Simulation summary

r2SCAN+U gives CoLa2SrO6 in P2/m a largest atomic moment of 2.19 μB, a magnetisation of 0.00 T and a lead of parallel spins over the best other order of -2 meV per magnetic atom.
r2SCAN+U gives Cu2ZnO4 in I41/amd a calculated least direct gap of 1.01 eV.
r2SCAN+U gives Cu2Y2O5 in Pbam a net moment of 0.00 μB/atom.
r²SCAN gives Pr2Co2In in I41/amd a lead of the best altermagnetic order over the best other of -14.9 meV per magnetic atom.
r²SCAN predicts that a (111)-oriented AgPd6V surface in Fm-3m has a surface energy of 1.39 J/m2.
r2SCAN+rVV10 predicts that Mn2KAsTe in I4mm has a shear modulus of 16 GPa and a Young's modulus of 41 GPa.
r²SCAN gives the (110) facet of barium zirconate (BaZrO3) in I4/mcm an ionization energy of 4.31 eV.
r²SCAN gives Ru3Ge2 in R-3m a volume of 14.1 Å³/atom.
r²SCAN predicts that PdFe6 in R-3 has a net moment of 2.44 μB/atom.
r²SCAN predicts that a (110)-oriented WTaFeMnSr2Ba2O12 surface in P-4 has a surface energy of 1.18 J/m2.
r²SCAN predicts that InNa4O2F3 in R-3m has a volume of 12.1 Å³/atom.
r2SCAN+rVV10 gives Cr2SiOSe4 in R3m a density of 4.56 g/cm³, an energy above competing phases of 51 meV/atom, a cohesive energy of 4.38 eV/atom and a states at Fermi level of 0.02 per eV per atom.
r²SCAN gives InGeO in P2/m an energy of formation of -0.94 eV/atom.
r²SCAN predicts that Al4CoFe3 in P4/mmm has an energy above competing phases of 15 meV/atom, a cohesive energy of 4.44 eV/atom and a states at Fermi level of 0.23 per eV per atom.
GGA-PBEsol predicts that Cu2Ni2Co in R-3m has a bulk modulus of 206 GPa.
r²SCAN gives NbNiSi in P-62m a net moment of 0.00 μB/atom.
r²SCAN predicts that RuCoLiO4 in Imma has a bulk modulus of 152 GPa.
r²SCAN predicts that CuPd2CoGe2 in Pmn21 has a shear modulus of 42 GPa and a Young's modulus of 117 GPa.
r²SCAN gives MoHf3Mn2N3 in P4/nmm an energy of formation of -1.28 eV/atom.
G0W0 from HSE06 with spin-orbit coupling predicts that Sb2S in P-3m1 has an inversion energy by G0W0 (negative if inverted) of -1.36 eV and a margin of the class by G0W0 of 0.74 eV.
r²SCAN gives Ag2LiF6 in P321 a shear modulus of 16 GPa and a Young's modulus of 43 GPa.
r²SCAN predicts that AgIr in P4/nmm has a volume of 15.6 Å³/atom.
r2SCAN+rVV10 predicts that TlRbGe2Te3 in C2 has a volume of 38.5 Å³/atom.
r²SCAN predicts that Al2GaMnTi4 in P4/mmm has a density of 4.79 g/cm³, an energy above competing phases of 55 meV/atom, a cohesive energy of 4.38 eV/atom and a states at Fermi level of 0.59 per eV per atom.
the learned potential PET-MAD, at its own relaxed structure and not DFT's gives AgPd3Ge in P4/mbm a volume in a learned potential, at its own relaxed structure of 16.02 Å³ per atom, a formation energy in a learned potential, at its own relaxed structures of -0.298 eV per atom and an energy above rivals in a learned potential, at its own relaxed structures of 66 meV per atom.
r²SCAN predicts that Zn2PdRh in Fm-3m has a shear modulus of 77 GPa and a Young's modulus of 203 GPa.
r²SCAN gives BaGeO2 in Pbcm a net moment of 0.00 μB/atom.
r2SCAN+rVV10 predicts that YSe2F in Imma has an energy of formation of -2.16 eV/atom.
r²SCAN gives V2NbAs3 in P-6m2 a volume of 17.0 Å³/atom.
a fit to the RPA's screening (on r2SCAN's bands) gives Ga2MgSiP4 in I-42m an inverse range of the screening of 1.22 Å⁻¹.
r²SCAN gives a (101)-oriented CuBaTeF surface in P4/nmm a surface energy of 0.40 J/m2.
r²SCAN predicts that WSc2N4 in I4/mmm has an energy of formation of -1.27 eV/atom.